Simulation summary

* α-AlF3(01-12), five-coordinated site, reaction Al* + F* + CF3COOH(g) → Al(CF3COO)* + HF(g) at a top Al atom (originally bonded to 5 F), 1.92 nm² slab cell: HSE06-D3(BJ)//r2SCAN+rVV10 (remark: not checked against measurements) reaction energy of the ligand's uptake -1.00 eV
* β-PbF2(111), reaction PbBr* + F* + SiBr4(g) → PbBr2* + SiFBr3(g) at a top Pb atom (originally bonded to 7 F), 1.35 nm² cell: r2SCAN+rVV10 (remark: not checked against measurements; may include a rearrangement of the surface) reaction energy of the ligand's uptake -1.23 eV
* (110) CuI surface, reaction Cu* + PMe3(g) → Cu(PMe3)* at a top Cu atom (originally bonded to 3 I), 1.52 nm² slab cell: HSE06-D3(BJ)//r2SCAN+rVV10 (remark: not checked against measurements; includes a rearrangement of the surface) reaction energy of the ligand's uptake -1.39 eV
* fluorinated α-Al2O3(0001), with 10.2 F per nm², reaction Al(OH)* + F* + H2O(g) → Al(OH)2* + HF(g) at a top Al atom (originally bonded to 3 F and 3 O), in a rebuilt form of the surface, 1.37 nm² cell: rev-vdW-DF2//r2SCAN+rVV10 (remark: not checked against measurements; the surface has many rebuilt forms, and lower ones may exist) reaction energy of the ligand's uptake 0.09 eV
* fluorinated (-111) facet of m-ZrO2 carrying 18.0 F per square nanometre, reaction Zr(acac)2* + F* + Sn(acac)2(g) → Zr(acac)3* + SnF(acac)(g) at a top Zr atom (originally bonded to 6 F; already out on the surface, 6.4 Å from its lattice site), rebuilt surface geometry, in-plane cell area 1.33 nm²: r2SCAN+rVV10 (remark: not checked against measurements; crowded by its periodic images; the surface has many rebuilt forms, and lower ones may exist; the surface is metastable, as it has a lower form) reaction energy of the ligand's uptake -0.24 eV
* fivefold-coordinated site on FeF3(01-12), reaction Fe* + F* + HBr(g) → FeBr* + HF(g) at a top Fe atom (originally bonded to 5 F), 1.33 nm² slab cell: RPBE//r2SCAN+rVV10 (remark: not checked against measurements; a state may be metastable) reaction energy of the ligand's uptake 0.06 eV
* (110) CuCl surface, reaction Cu* + Cl* + HI(g) → CuI* + HCl(g) at a top Cu atom (originally bonded to 3 Cl), 1.60 nm² slab cell: HSE06-D3(BJ)//r2SCAN+rVV10 (remark: not checked against measurements; the whole slab distorted, so it may not be the real surface) reaction energy of the ligand's uptake -0.68 eV
* (001) SnF4 surface, reaction Sn(NH2)3* + F* + NH3(g) → Sn(NH2)4* + HF(g) at a top Sn atom (originally bonded to 6 F), 1.65 nm² slab cell: RPBE//r2SCAN+rVV10 (remark: not checked against measurements; a state may be metastable) reaction energy of the ligand's uptake 0.51 eV
* fivefold-coordinated site on ScF3(100), reaction Sc(CF3COO)* + F* + CF3COOH(g) → Sc(CF3COO)2* + HF(g) at a top Sc atom (originally bonded to 5 F), 1.62 nm² slab cell: ωB97M-V//r2SCAN+rVV10 (remark: not checked against measurements; a state may be metastable; includes a rearrangement of the surface) reaction energy of the ligand's uptake -0.20 eV
* chlorinated monoclinic HfO2(-111) surface at a Cl coverage of 9.2 nm⁻², reaction Hf(CF3COO)2* + Cl* + CF3COOH(g) → Hf(CF3COO)3* + HCl(g) at a top Hf atom (originally bonded to 4 O and 3 Cl), 1.31 nm² slab cell: RPBE//r2SCAN+rVV10 (remark: not checked against measurements; includes the strain of a crowded layer; may include a rearrangement of the surface) reaction energy of the ligand's uptake 1.48 eV
* SrF2(111), reaction Sr* + F* + SiBr4(g) → SrBr* + SiFBr3(g) at a top Sr atom (originally bonded to 7 F), 1.29 nm² cell: RPBE//r2SCAN+rVV10 (remark: not checked against measurements) reaction energy of the ligand's uptake -0.52 eV
* hexacoordinate site on the (01-12) face of GaF3, reaction Ga(HCOO)* + F* + HCOOH(g) → Ga(HCOO)2* + HF(g) at a top Ga atom (originally bonded to 6 F), 2.01 nm² slab cell: rev-vdW-DF2//r2SCAN+rVV10 (remark: not checked against measurements; a state may be metastable) reaction energy of the ligand's uptake -0.32 eV
* bare bixbyite Sc2O3(111), reaction Sc(OCH3)2* + CH3OH(g) → Sc(OCH3)3* + H* (on O) at a top Sc atom (originally bonded to 5 O), 1.67 nm² cell: rev-vdW-DF2//r2SCAN+rVV10 (remark: not checked against measurements; a state may be metastable) reaction energy of the ligand's uptake -1.09 eV
* β-ZrF4(-111) surface, reaction ZrI2* + F* + SiI4(g) → ZrI3* + SiFI3(g) at a top Zr atom (originally bonded to 6 F), 1.80 nm² slab cell: rev-vdW-DF2//r2SCAN+rVV10 (remark: not checked against measurements) reaction energy of the ligand's uptake 0.10 eV
* (01-12) InF3 surface, reaction In* + N2H4(g) → In(N2H4)* at a top In atom (originally bonded to 6 F), 1.17 nm² slab cell: ωB97M-V//r2SCAN+rVV10 (remark: not checked against measurements) reaction energy of the ligand's uptake -1.41 eV
* (10-10) LaCl3 surface, reaction La(dmae)* + Cl* + Hdmae(g) → La(dmae)2* + HCl(g) (dmae = 2-dimethylaminoethoxide) at a top La atom (originally bonded to 8 Cl), 1.96 nm² slab cell: rev-vdW-DF2//r2SCAN+rVV10 (remark: not checked against measurements) reaction energy of the ligand's uptake -0.01 eV
* (100) HfF4 surface, reaction Hf(OiPr)3* + F* + iPrOH(g) → Hf(OiPr)4* + HF(g) at a top Hf atom (originally bonded to 6 F), 1.52 nm² slab cell: r2SCAN+rVV10 (remark: not checked against measurements; a state may be metastable) reaction energy of the ligand's uptake 0.42 eV
* (111) CdF2 surface, reaction Cd* + F* + Si(CH3)3(OCH3)(g) → Cd(OCH3)* + SiF(CH3)3(g) at a top Cd atom (originally bonded to 7 F), 1.50 nm² slab cell: ωB97M-V//r2SCAN+rVV10 (remark: not checked against measurements; a state may be metastable) reaction energy of the ligand's uptake -0.21 eV
* (111) CaF2 surface, reaction Ca* + F* + Si(CH3)3(OCH3)(g) → Ca(OCH3)* + SiF(CH3)3(g) at a top Ca atom (originally bonded to 7 F), 1.52 nm² slab cell: RPBE//r2SCAN+rVV10 (remark: not checked against measurements) reaction energy of the ligand's uptake 0.28 eV
* (110) MgF2 surface, reaction Mg(SCH3)* + F* + CH3SH(g) → Mg(SCH3)2* + HF(g) at a top Mg atom (originally bonded to 5 F), 1.58 nm² slab cell: RPBE//r2SCAN+rVV10 (remark: not checked against measurements; a state may be metastable) reaction energy of the ligand's uptake 1.98 eV
* fluorinated rutile SnO2(110) (9.3 F/nm²), reaction Sn* + F* + Ga(NMe2)3(g) → Sn(NMe2)* + GaF(NMe2)2(g) at a top Sn atom (originally bonded to 5 O and 1 F), 1.29 nm² slab cell: HSE06-D3(BJ)//r2SCAN+rVV10 (remark: not checked against measurements; a ligand is more a radical than an anion; electrons also move or pair; its electronic state is in doubt; sensitive to the slab's thickness) reaction energy of the ligand's uptake -0.71 eV
* fluorinated anatase TiO2(101) at an F density of 10.3 per nm², reaction Ti* + F* + HNMe2(g) → Ti(NMe2)* + HF(g) at a top Ti atom (originally bonded to 4 O and 2 F), 1.16 nm² slab cell: r2SCAN+rVV10 (remark: not checked against measurements) reaction energy of the ligand's uptake 0.36 eV
* (111) BaF2 surface, reaction Ba* + F* + HCOOH(g) → Ba(HCOO)* + HF(g) at a top Ba atom (originally bonded to 7 F), 1.48 nm² slab cell: rev-vdW-DF2//r2SCAN+rVV10 (remark: not checked against measurements) reaction energy of the ligand's uptake 0.26 eV
* (110) CoF2 surface, reaction Co(CH3)* + F* + CH4(g) → Co(CH3)2* + HF(g) at a top Co atom (originally bonded to 5 F), 1.25 nm² slab cell: rev-vdW-DF2//r2SCAN+rVV10 (remark: not checked against measurements; its electronic state is in doubt) reaction energy of the ligand's uptake 2.34 eV